DFT results

Σ = 5 (210) boundary in copper containing carbon in interstitial void 3 by LDA (SIESTA, on a learned potential's structure, single-ζ) → specific resistance 0.636 fΩ m²
Sn for Si in plane 3 (site 1, with 4 Si as neighbours) at a contact of amorphous Mo0.33Si0.67 on Si, sample 3 by r²SCAN (VASP, relaxed) → segregation energy from the bulk 0.15 eV, shift of the electron barrier -0.09 eV, volume added by the dopant 5.97 Å³
Si atom jump along Si(0)–Si(2+)–O (entry 9, d(Si–Si) = 2.36 Å, θ(Si–O–Si) = 138°) in Si(001)/SiO$_{2}$ interface model A by PET-MAD (a learned potential, repeats: 2x2x1) → formation energy relative to the atom in crystalline Si 4.18 eV
(10-11) grain boundary of ruthenium whose interstitial holes 1 and 2 are both filled by O by r²SCAN (VASP, on a learned potential's structure, cutoff ev: 450, grain ang: 14, mesh ang: 32, relaxed ang: 9, semicore: True) → segregation energy per defect -2.00 eV, boundary energy -4.23 J/m²
(21-30) grain boundary in ruthenium with nitrogen occupying interstitial position 1 by DFT-r2SCAN → segregation energy per defect -1.79 eV, excess volume 0.348 Å
Σ17(410) grain boundary in Ir, second form, with S in hole 1 and N for its roomy atom, in a 2-fold cell by PET-MAD (a learned potential) → segregation energy per defect -0.85 eV, excess volume 0.765 Å
Σ11(332) tungsten grain boundary co-doped with interstitial phosphorus (site 2) and interstitial oxygen (site 3) by LDA (CP2K, on a learned potential's structure, grid ry: 600, mesh ang: 28, transmission mesh ang: 130) → specific resistance 1.652 fΩ m²
O on 2 ML Sc/Zr(0001) by BEEF-vdW (VASP, free layers: 3, k points: 12, layers: 6) → O adsorption energy at 1/4 ML -6.12 eV, O adsorption energy from 1/4 to 1/2 ML -6.10 eV
a Σ9(114) grain boundary in Cu, second form by PET-MAD (a learned potential) → boundary energy 0.74 J/m², excess volume 0.281 Å
Σ11(113) grain boundary in Co with substitutional P at the loose site by r²SCAN (VASP, cutoff ev: 450, mesh ang: 32) → segregation energy per defect -0.21 eV
oxygen adsorbed on Al(111) strained by -4.8% by the mean of r²SCAN and BEEF-vdW → O adsorption energy at 1/4 ML -4.36 eV, O adsorption energy from 1/4 to 1/2 ML -4.33 eV, O adsorption energy from 1/2 to 1 ML -4.58 eV, change in work function at 1/4 ML 0.07 eV, energy of swapping the top two layers under oxygen 0.00 eV/atom
(10-11) GB in Ru by LDA (CP2K, unrelaxed, basis: double-ζ polarised, grid ry: 600, mesh ang: 24, reach ang: 12, transmission mesh ang: 130) → specific resistance 0.285 fΩ m²